* wet-chemical oxidation of the Ge–Ge bond in the germanium model GeH(OH)₂-GeH₃ with aqueous H₂O₂ as the oxidant, 3 further explicit waters, etchant at 1 mol/L, multistep oxidation: LC-ωPBE-D3(BJ)/SMD//B3LYP-D4 (remark: this method missed its lab check) reactant-complex free energy at 25 °C, referenced to the free reactants 21.9 kJ mol⁻¹, Gibbs energy of the addition intermediate at 25 °C measured from the isolated reactants 92.8 kJ mol⁻¹, TS2 free energy at 25 °C referenced to infinitely separated reactants (Ge-O bond making, Ge-Ge and O-O bond breaking) 162.3 kJ mol⁻¹, free energy of the product complex with respect to the isolated reactants at 25 °C -356.6 kJ mol⁻¹
* AlMe3 adsorbed on bare anatase TiO2(101), coverage 0.86 per nm², intact: r2SCAN+rVV10 (remark: not checked against measurements; counts from the monomer, though the vapour can be largely dimers) adsorption energy E_ads (negative = exothermic) -1.65 eV